Relaxed structures from a DFT study of one Sr atom on free-standing monolayer 1H-WS2 with O in place of one S of the upper face

They can include metastable forms and reference structures, such as a clean host or a free molecule. Learned potentials proposed many of the starting structures, and made any amorphous part.

A slab (OS53SrW27), relaxed in r2SCAN+rVV10:
82
Lattice="14.2655 8.2362 0 -14.2655 8.2362 0 0 0 17" pbc="T T F"
S 0.001 0.001 6.027
S -4.769 2.754 6.206
S -1.605 2.752 6.163
S 1.599 2.754 6.15
S 4.764 2.751 6.199
S -6.345 5.493 6.216
S -3.179 5.483 6.215
S -0.003 5.496 6.197
S 3.173 5.492 6.208
S 6.34 5.494 6.213
S 9.505 5.488 6.197
S -11.081 8.245 6.15
S -7.924 8.239 6.208
S -4.756 8.233 6.219
S -1.589 8.231 6.218
S 1.584 8.232 6.217
S 4.751 8.238 6.219
S 7.919 8.245 6.212
S 11.076 8.243 6.163
S -6.339 10.98 6.213
S -3.165 10.973 6.212
S 0 10.967 6.206
S 3.159 10.979 6.214
S 6.333 10.982 6.217
S -1.589 13.708 6.164
S 1.58 13.708 6.163
S 4.757 13.723 6.197
W -1.544 0.89 7.655
W 1.554 0.898 7.651
W 0.005 3.638 7.73
W -11.113 6.423 7.729
W 11.109 6.414 7.733
W -0.002 14.692 7.655
W -3.171 3.641 7.761
W 3.162 3.646 7.751
W -6.347 3.663 7.776
W 6.341 3.662 7.77
W -7.937 6.41 7.768
W -4.758 6.402 7.78
W -1.589 6.393 7.771
W 1.582 6.394 7.768
W 4.753 6.404 7.776
W 7.93 6.409 7.768
W -3.171 9.147 7.779
W -0.002 9.146 7.776
W -9.528 9.153 7.751
W -6.343 9.152 7.776
W 3.165 9.152 7.78
W 6.336 9.154 7.779
W 9.518 9.162 7.756
W -4.75 11.9 7.768
W -1.573 11.899 7.756
W 1.567 11.906 7.761
W 4.742 11.901 7.77
O 0.017 0.011 8.752
S -4.753 2.743 9.331
S -1.542 2.67 9.294
S 1.552 2.674 9.285
S 4.745 2.74 9.32
S -9.54 5.509 9.314
S -6.354 5.495 9.336
S -3.167 5.468 9.332
S 0 5.457 9.315
S 3.162 5.469 9.326
S 6.345 5.491 9.331
S 9.531 5.503 9.315
S -11.175 8.244 9.286
S -7.949 8.241 9.326
S -4.759 8.235 9.34
S -1.586 8.224 9.336
S 1.582 8.223 9.336
S 4.752 8.235 9.34
S 7.938 8.241 9.328
S 11.166 8.236 9.299
S -6.338 10.986 9.332
S -3.16 10.991 9.329
S -0.001 10.986 9.332
S 3.151 10.997 9.332
S 6.329 10.987 9.336
S -1.55 13.79 9.3
S 1.541 13.803 9.293
Sr 13.761 7.957 10.973

A slab (OS53SrW27), relaxed in r2SCAN+rVV10:
82
Lattice="14.2655 8.2362 0 -14.2655 8.2362 0 0 0 17" pbc="T T F"
S 0.001 16.465 6.025
S -11.083 8.243 6.149
S 1.579 13.702 6.15
S 1.598 2.748 6.155
S -1.603 2.751 6.164
S -6.345 5.491 6.21
S -3.181 5.482 6.209
S -0.002 5.488 6.198
S 3.173 5.483 6.211
S 6.338 5.488 6.214
S -7.927 8.238 6.204
S -4.757 8.232 6.216
S -1.59 8.228 6.215
S 1.582 8.226 6.213
S 4.751 8.229 6.216
S 7.92 8.239 6.208
S 11.075 8.238 6.164
S -9.504 10.984 6.202
S -6.339 10.978 6.213
S -3.168 10.972 6.211
S -0.005 10.964 6.202
S 3.161 10.971 6.204
S 6.332 10.975 6.209
S 9.493 10.984 6.197
S -4.761 13.719 6.197
S -1.587 13.704 6.156
S 4.759 13.717 6.187
W 0.007 3.633 7.732
W -12.716 9.124 7.652
W 12.724 9.118 7.651
W -3.15 14.639 7.732
W 3.151 14.646 7.719
W -0.001 14.676 7.652
W -3.183 3.64 7.753
W 3.161 3.637 7.756
W -7.938 6.407 7.761
W -4.761 6.4 7.774
W -1.59 6.39 7.768
W 1.581 6.391 7.768
W 4.753 6.399 7.776
W 7.93 6.407 7.767
W -9.528 9.148 7.751
W -6.345 9.148 7.774
W -3.171 9.145 7.776
W -0.002 9.142 7.772
W 3.164 9.146 7.774
W 6.336 9.148 7.774
W 9.515 9.162 7.752
W -7.925 11.892 7.772
W -4.751 11.897 7.768
W -1.576 11.905 7.756
W 1.572 11.903 7.751
W 4.741 11.896 7.761
W 7.916 11.894 7.769
O 0.014 16.457 8.752
S -1.551 2.677 9.292
S 1.544 2.662 9.299
S -6.356 5.491 9.328
S -3.172 5.467 9.326
S -0.002 5.455 9.314
S 3.162 5.466 9.328
S 6.345 5.487 9.332
S -11.175 8.231 9.28
S -7.95 8.234 9.323
S -4.759 8.231 9.337
S -1.586 8.223 9.332
S 1.581 8.223 9.333
S 4.751 8.231 9.337
S 7.938 8.239 9.326
S 11.164 8.23 9.292
S -9.52 10.968 9.323
S -6.337 10.981 9.333
S -3.159 10.99 9.328
S 0.001 10.986 9.323
S 3.153 10.993 9.323
S 6.325 10.984 9.328
S 9.507 10.976 9.328
S -4.732 13.735 9.314
S 4.724 13.737 9.306
S -1.54 13.794 9.299
S 1.544 13.788 9.28
Sr 13.742 8.519 10.975

A slab (OS53SrW27), relaxed in r2SCAN+rVV10:
82
Lattice="14.2655 8.2362 0 -14.2655 8.2362 0 0 0 17" pbc="T T F"
S -0.003 0.004 6.024
S -1.606 2.752 6.149
S 1.603 2.752 6.15
S -9.508 5.489 6.197
S -6.346 5.493 6.212
S -3.179 5.488 6.204
S -0.002 5.498 6.186
S 3.176 5.487 6.204
S 6.343 5.492 6.213
S 9.505 5.489 6.198
S -11.083 8.245 6.156
S -7.926 8.242 6.212
S -4.759 8.236 6.216
S -1.591 8.231 6.209
S 1.587 8.231 6.209
S 4.756 8.235 6.215
S 7.922 8.241 6.21
S 11.079 8.245 6.155
S -9.5 10.985 6.202
S -6.339 10.981 6.215
S -3.166 10.976 6.209
S -0.002 10.964 6.197
S 3.162 10.975 6.208
S 6.336 10.981 6.214
S 9.497 10.986 6.202
S -1.589 13.707 6.165
S 1.586 13.708 6.164
W -1.553 0.898 7.652
W 1.547 0.896 7.652
W -0.003 3.641 7.719
W -11.111 6.424 7.732
W 11.108 6.425 7.732
W -0.001 14.696 7.651
W -3.166 3.645 7.751
W 3.164 3.645 7.751
W -6.344 3.663 7.772
W 6.341 3.662 7.773
W -7.935 6.409 7.768
W -4.758 6.403 7.774
W -1.587 6.393 7.761
W 1.584 6.393 7.761
W 4.755 6.403 7.774
W 7.932 6.409 7.768
W -3.171 9.149 7.774
W -0.002 9.144 7.769
W 3.168 9.148 7.774
W -9.531 9.155 7.756
W -6.342 9.153 7.777
W 6.34 9.152 7.776
W 9.526 9.154 7.755
W -4.747 11.9 7.768
W -1.569 11.894 7.753
W 1.565 11.895 7.752
W 4.744 11.9 7.767
O -0.004 0.019 8.752
S -4.746 2.742 9.322
S -1.549 2.679 9.28
S 1.545 2.678 9.279
S 4.743 2.743 9.324
S -9.537 5.505 9.314
S -6.349 5.493 9.333
S -3.164 5.469 9.323
S -0.002 5.458 9.305
S 3.161 5.469 9.323
S 6.346 5.493 9.333
S 9.534 5.506 9.314
S -11.185 8.241 9.299
S -7.946 8.24 9.328
S -4.757 8.234 9.337
S -1.586 8.221 9.328
S 1.583 8.221 9.328
S 4.754 8.234 9.337
S 7.943 8.24 9.328
S 11.18 8.242 9.298
S -6.336 10.986 9.333
S -3.156 10.991 9.326
S -0.002 10.98 9.328
S 3.153 10.991 9.325
S 6.333 10.986 9.332
S -1.55 13.79 9.292
S 1.548 13.788 9.291
Sr 0.016 15.878 10.976

A slab (OS53SrW27), relaxed in r2SCAN+rVV10:
82
Lattice="14.2655 8.2362 0 -14.2655 8.2362 0 0 0 17" pbc="T T F"
S 0.001 0.011 6.027
S 1.584 13.722 6.15
S -4.769 2.765 6.205
S -1.6 2.772 6.165
S 1.6 2.769 6.163
S 4.768 2.766 6.208
S -9.504 5.503 6.195
S -6.344 5.51 6.216
S -3.181 5.505 6.21
S 0.001 5.509 6.197
S 3.18 5.503 6.214
S 6.343 5.509 6.219
S 9.506 5.504 6.199
S -1.587 8.248 6.213
S 1.588 8.247 6.213
S 4.759 8.25 6.22
S -11.08 8.263 6.161
S -7.928 8.26 6.213
S -4.758 8.252 6.219
S 7.928 8.26 6.216
S 11.08 8.262 6.166
S -6.337 10.998 6.217
S -3.169 10.992 6.209
S 0 10.983 6.199
S 3.169 10.991 6.207
S 6.336 10.996 6.216
S -1.585 13.723 6.152
W -1.54 0.904 7.655
W 1.544 0.904 7.656
W 0.003 3.658 7.733
W -11.117 6.426 7.728
W 11.12 6.425 7.732
W 0.001 14.69 7.652
W -6.345 3.678 7.775
W -3.178 3.662 7.755
W 3.172 3.659 7.758
W 6.345 3.678 7.778
W -7.935 6.428 7.769
W -4.759 6.422 7.778
W -1.586 6.413 7.767
W 1.585 6.412 7.769
W 4.759 6.42 7.78
W 7.935 6.428 7.773
W -9.527 9.173 7.761
W -6.343 9.169 7.78
W -3.169 9.167 7.776
W 0.001 9.162 7.77
W 3.169 9.166 7.776
W 6.343 9.168 7.781
W 9.526 9.176 7.762
W -4.746 11.918 7.769
W -1.575 11.924 7.752
W 1.576 11.923 7.751
W 4.746 11.917 7.767
O 0.004 16.464 8.753
S -1.552 2.702 9.296
S 1.546 2.692 9.303
S -4.753 2.759 9.332
S 4.751 2.755 9.332
S -9.539 5.52 9.313
S -6.351 5.512 9.335
S -3.169 5.49 9.327
S 0 5.48 9.315
S 3.166 5.489 9.33
S 6.35 5.51 9.338
S 9.54 5.52 9.316
S -11.181 8.248 9.292
S -1.583 8.245 9.331
S 1.583 8.244 9.332
S 11.184 8.25 9.296
S -7.947 8.256 9.331
S -4.755 8.253 9.34
S 4.755 8.252 9.341
S 7.947 8.258 9.333
S -6.33 11.003 9.337
S -3.155 11.011 9.327
S 0.002 11.006 9.32
S 3.155 11.012 9.326
S 6.33 11.004 9.335
S -1.537 13.804 9.288
S 1.541 13.803 9.284
Sr -0.096 0.585 10.973

A slab (OS53SrW27), relaxed in r2SCAN+rVV10:
82
Lattice="14.2655 8.2362 0 -14.2655 8.2362 0 0 0 17" pbc="T T F"
Sr 12.521 9.241 5.736
S -14.235 8.218 7.915
S -4.777 2.757 8.11
S -1.599 2.78 8.087
S 1.61 2.751 8.076
S 4.767 2.752 8.127
S -9.509 5.489 8.118
S -6.35 5.501 8.136
S -3.182 5.503 8.128
S 0.005 5.506 8.117
S 3.176 5.497 8.134
S 6.337 5.493 8.141
S -7.927 8.241 8.133
S -4.76 8.239 8.145
S -1.589 8.237 8.14
S 1.585 8.237 8.14
S 4.75 8.238 8.145
S 7.909 8.239 8.128
S 11.058 8.229 8.088
S -11.081 8.251 8.082
S -6.342 10.98 8.14
S -3.173 10.972 8.134
S -0.001 10.966 8.127
S 3.164 10.979 8.133
S 6.326 10.983 8.136
S -4.767 13.714 8.117
S -1.578 13.702 8.076
S 1.578 13.707 8.083
W -1.526 0.881 9.569
W 1.536 0.891 9.585
W 0.017 3.645 9.647
W -11.117 6.418 9.648
W -3.149 14.634 9.648
W -0.005 14.696 9.586
W -6.351 3.666 9.691
W -3.184 3.655 9.671
W 3.167 3.65 9.679
W 6.341 3.662 9.699
W -7.939 6.413 9.691
W -4.761 6.406 9.7
W -1.586 6.397 9.69
W 1.585 6.401 9.693
W 4.754 6.406 9.703
W 7.932 6.41 9.69
W -0.002 9.149 9.699
W -9.526 9.155 9.679
W -6.348 9.152 9.704
W -3.172 9.151 9.703
W 3.165 9.156 9.704
W 6.337 9.155 9.7
W 9.507 9.165 9.671
W -4.752 11.898 9.693
W -1.578 11.903 9.679
W 1.574 11.908 9.679
W 4.741 11.904 9.691
O -0.005 0.002 10.638
S -4.75 2.742 11.241
S -1.558 2.674 11.182
S 1.555 2.677 11.202
S 4.742 2.739 11.248
S -9.546 5.51 11.237
S -3.169 5.47 11.249
S 0.001 5.455 11.236
S -11.177 8.248 11.201
S 7.944 8.245 11.249
S 11.17 8.247 11.181
S -0.002 10.994 11.248
S -4.724 13.743 11.236
S -1.541 13.786 11.203
S 1.533 13.79 11.2
S -6.355 5.494 11.255
S 3.163 5.473 11.254
S 6.347 5.495 11.258
S -7.952 8.24 11.255
S -4.759 8.235 11.264
S -1.586 8.227 11.258
S 1.58 8.23 11.261
S 4.754 8.239 11.264
S -6.338 10.988 11.261
S -3.159 10.996 11.253
S 3.153 11.002 11.255
S 6.329 10.991 11.255

A slab (OS53SrW27), relaxed in r2SCAN+rVV10:
82
Lattice="14.2655 8.2362 0 -14.2655 8.2362 0 0 0 17" pbc="T T F"
Sr -0.002 2.056 5.737
S -0.001 16.444 7.918
S -1.628 2.75 8.091
S 1.626 2.749 8.091
S -6.347 5.494 8.139
S -3.188 5.496 8.129
S -0.001 5.499 8.101
S 3.186 5.497 8.129
S 6.345 5.494 8.139
S -11.081 8.239 8.078
S -7.925 8.238 8.133
S -4.76 8.236 8.143
S -1.59 8.235 8.135
S 1.588 8.235 8.135
S 4.758 8.237 8.143
S 7.923 8.238 8.133
S 11.078 8.239 8.079
S -9.488 10.986 8.124
S -6.335 10.979 8.139
S -3.171 10.974 8.133
S -0.001 10.964 8.125
S 3.169 10.974 8.133
S 6.333 10.979 8.14
S 9.486 10.986 8.124
S -4.761 13.718 8.118
S -1.579 13.699 8.08
S 1.576 13.699 8.081
S 4.758 13.718 8.118
W -0.001 3.641 9.637
W -12.734 9.11 9.582
W 12.732 9.109 9.582
W -3.147 14.642 9.646
W 3.145 14.642 9.647
W -0.001 14.683 9.593
W -3.185 3.654 9.681
W 3.183 3.654 9.681
W -7.938 6.409 9.692
W -4.762 6.405 9.701
W -1.587 6.393 9.683
W 1.585 6.393 9.683
W 4.76 6.405 9.7
W 7.935 6.409 9.692
W -3.171 9.15 9.7
W -0.001 9.143 9.694
W 3.169 9.15 9.7
W -9.525 9.154 9.676
W -6.346 9.151 9.702
W 6.344 9.151 9.702
W 9.522 9.155 9.676
W -7.919 11.898 9.697
W -4.747 11.899 9.692
W -1.578 11.902 9.678
W 1.575 11.902 9.678
W 4.745 11.899 9.693
W 7.917 11.898 9.697
O -0.001 16.46 10.64
S -1.556 2.676 11.19
S 1.554 2.676 11.19
S -0.001 5.447 11.225
S -11.176 8.241 11.195
S 11.173 8.241 11.195
S -9.518 10.973 11.248
S -0.001 10.986 11.245
S 9.516 10.973 11.248
S -4.722 13.742 11.236
S 4.72 13.742 11.236
S -1.54 13.78 11.205
S 1.538 13.78 11.205
S -6.353 5.493 11.258
S -3.168 5.474 11.25
S 3.165 5.474 11.25
S 6.35 5.493 11.258
S -7.952 8.239 11.252
S -4.758 8.235 11.263
S -1.584 8.222 11.253
S 1.581 8.222 11.253
S 4.756 8.235 11.263
S 7.95 8.239 11.252
S -6.333 10.986 11.259
S -3.158 10.993 11.253
S 3.155 10.994 11.253
S 6.331 10.986 11.26

A slab (OS53SrW27), relaxed in r2SCAN+rVV10:
82
Lattice="14.2655 8.2362 0 -14.2655 8.2362 0 0 0 17" pbc="T T F"
S 1.428 12.917 6.162
S -13.186 8.29 6.348
S -2.411 13.273 6.999
S -0.245 10.755 7.24
W 2.348 14.714 7.158
S 3.31 10.848 7.261
S 1.645 2.933 7.44
S -9.47 5.536 7.415
S 1.547 8.187 7.446
S -10.703 8.571 7.438
S -1.65 2.769 7.488
S -0.054 5.523 7.516
S -1.725 8.161 7.521
S 4.769 8.184 7.515
S 11.163 8.222 7.521
S -3.468 10.776 7.518
S 6.384 10.964 7.487
S 9.487 10.977 7.546
S 9.201 5.42 7.562
S -6.336 5.499 7.578
S -3.237 5.5 7.571
S 3.163 5.528 7.572
S 7.909 8.218 7.559
S 4.808 2.852 7.681
S 6.263 5.491 7.656
S -4.865 8.196 7.651
S -7.879 8.269 7.721
S -6.468 10.945 7.694
Sr -0.533 14.844 7.694
W 1.512 11.774 8.486
W 1.716 0.996 8.738
W -1.76 11.782 8.801
W -0.05 3.679 9.04
W 10.868 6.292 8.986
W -0.077 9.131 8.964
W 3.144 9.163 8.97
W 4.741 11.909 8.951
W -1.58 1.064 9.121
W -3.211 3.676 9.11
W -1.629 6.394 9.115
W 1.54 6.433 9.082
W 9.509 9.141 9.096
W 6.314 9.157 9.083
W 7.907 11.892 9.11
W 3.14 3.732 9.152
W -7.891 6.354 9.18
W -4.786 6.377 9.192
W 4.693 6.447 9.174
W 7.818 6.436 9.193
W -3.25 9.08 9.157
W -4.874 11.863 9.173
W 6.302 3.722 9.287
W -10.651 6.737 9.268
W -6.36 9.143 9.289
W -9.459 9.285 9.286
S 1.468 13.974 9.342
O -0.015 0.089 9.376
S -1.594 13.733 10.171
S -0.001 11.126 10.286
S 2.978 11.127 10.335
S 1.491 2.657 10.536
S -0.022 5.479 10.644
S 11.151 8.167 10.585
S 1.538 8.326 10.567
S 4.666 8.343 10.648
S -3.146 10.99 10.613
S 6.248 10.992 10.6
S -1.608 2.779 10.687
S -6.344 5.426 10.75
S -3.172 5.469 10.717
S 9.439 5.496 10.708
S 3.071 5.556 10.716
S -1.561 8.252 10.653
S 7.905 8.312 10.692
S -11.273 8.43 10.7
S 9.485 10.955 10.666
S 4.761 13.587 10.732
S 4.681 2.869 10.836
S 6.257 5.59 10.805
S -7.931 8.188 10.829
S -4.75 8.19 10.798
S -6.366 10.999 10.838

A slab (OS53SrW27), relaxed in r2SCAN+rVV10:
82
Lattice="14.2655 8.2362 0 -14.2655 8.2362 0 0 0 17" pbc="T T F"
Sr -1.464 15.012 5.812
S 1.248 13.952 5.937
S 0 0.147 7.744
S -11.087 8.239 7.839
S -1.612 2.748 7.95
S 1.616 2.797 7.885
S -0.009 5.509 7.931
S 3.184 5.513 7.923
S 6.365 5.497 7.949
S 4.752 8.259 7.937
S -9.489 10.987 7.922
S 3.088 11.042 7.932
S 4.737 13.735 7.922
S -6.353 5.471 7.959
S -3.189 5.478 7.965
S -7.922 8.222 7.95
S -4.773 8.21 7.976
S -1.611 8.217 7.98
S 1.572 8.242 7.952
S 7.959 8.231 7.965
S 11.196 8.182 8.036
S -3.183 10.939 8.011
S -0.057 10.934 7.966
S -6.329 10.969 7.97
S 6.318 10.983 7.956
S 9.505 10.951 7.97
S -4.67 13.71 8.013
W 0.991 14.483 8.081
S -1.356 13.641 8.201
W 1.558 0.948 9.402
W -1.454 0.956 9.544
W -3.186 3.649 9.524
W 0.014 3.673 9.474
W 3.185 3.673 9.474
W 6.34 3.659 9.507
W -7.945 6.391 9.516
W -4.778 6.379 9.534
W -1.594 6.385 9.525
W 1.591 6.402 9.497
W 4.76 6.42 9.496
W 7.944 6.403 9.523
W -11.077 6.465 9.473
W -6.36 9.134 9.531
W -0.015 9.12 9.543
W 6.341 9.147 9.508
W 9.542 9.13 9.541
W -9.535 9.152 9.478
W 3.156 9.176 9.496
W 1.449 11.894 9.49
W 4.706 11.926 9.492
W 7.911 11.881 9.521
W -3.203 9.104 9.559
W -1.613 11.768 9.639
W -4.763 11.864 9.561
W -3.098 14.565 9.655
O 0.027 0.252 10.509
S 1.149 13.994 10.472
S 1.591 2.727 11.019
S 4.741 2.737 11.049
S -11.184 8.259 11.03
S 3.093 11.04 11.035
S -1.547 2.766 11.079
S -6.37 5.466 11.09
S -3.18 5.468 11.094
S 0.018 5.476 11.064
S 3.179 5.487 11.054
S 6.335 5.496 11.067
S -7.976 8.226 11.068
S -4.799 8.195 11.108
S -1.595 8.191 11.11
S 1.606 8.22 11.071
S 7.936 8.233 11.085
S 11.215 8.236 11.108
S 4.743 8.253 11.062
S 0.007 10.931 11.143
S -6.378 10.964 11.097
S 6.296 10.983 11.06
S 9.502 10.96 11.091
S -4.78 13.704 11.122
S 4.706 13.723 11.087
S -3.24 10.896 11.164
S -1.633 13.623 11.188

A slab (OS53SrW27), relaxed in r2SCAN+rVV10:
82
Lattice="14.2655 8.2362 0 -14.2655 8.2362 0 0 0 17" pbc="T T F"
Sr -0.017 14.468 5.736
S -0.016 0.044 7.915
S -4.784 2.761 8.127
S -1.621 2.759 8.082
S 1.59 2.759 8.082
S 4.752 2.761 8.127
S -9.509 5.497 8.117
S -6.354 5.499 8.14
S -3.19 5.496 8.133
S -0.016 5.501 8.118
S 3.159 5.496 8.133
S 6.323 5.499 8.14
S 9.478 5.496 8.117
S -7.932 8.248 8.134
S -4.772 8.24 8.145
S -1.605 8.232 8.136
S 1.574 8.232 8.136
S 4.74 8.24 8.144
S 7.901 8.247 8.134
S -11.093 8.264 8.076
S 11.062 8.264 8.076
S -6.355 10.987 8.141
S -3.191 10.975 8.128
S -0.016 10.966 8.11
S 3.16 10.975 8.128
S 6.324 10.987 8.14
S -1.625 13.707 8.088
S 1.593 13.707 8.087
W 1.525 0.893 9.586
W -0.016 3.644 9.648
W -11.115 6.437 9.647
W 11.084 6.437 9.647
W 12.709 9.13 9.585
W -0.016 14.719 9.569
W -6.358 3.669 9.699
W -3.181 3.654 9.679
W 3.15 3.654 9.679
W 6.327 3.669 9.699
W -7.945 6.417 9.693
W -4.769 6.408 9.704
W -1.601 6.399 9.691
W 1.569 6.399 9.691
W 4.737 6.408 9.704
W 7.913 6.417 9.693
W -0.016 9.149 9.691
W -9.536 9.163 9.679
W -6.356 9.159 9.703
W -3.183 9.155 9.7
W 3.152 9.156 9.699
W 6.324 9.159 9.703
W 9.504 9.163 9.679
W -4.763 11.909 9.69
W -1.59 11.896 9.671
W 1.558 11.896 9.671
W 4.732 11.909 9.69
O 14.25 8.24 10.637
S -1.571 2.678 11.2
S 1.54 2.678 11.2
S 4.729 2.747 11.248
S -9.556 5.519 11.236
S -0.016 5.459 11.236
S 9.524 5.519 11.236
S -11.184 8.253 11.203
S 11.153 8.253 11.202
S -3.169 11.002 11.249
S -0.016 10.997 11.241
S 3.137 11.002 11.249
S 9.505 10.983 11.248
S -1.553 13.795 11.181
S 1.522 13.795 11.181
S -6.363 5.499 11.261
S -3.176 5.475 11.254
S 3.145 5.475 11.254
S 6.331 5.499 11.261
S -7.959 8.247 11.253
S -4.768 8.243 11.264
S -1.597 8.231 11.255
S 1.566 8.231 11.255
S 4.737 8.243 11.264
S 7.928 8.248 11.253
S -6.349 10.995 11.258
S 6.317 10.995 11.258
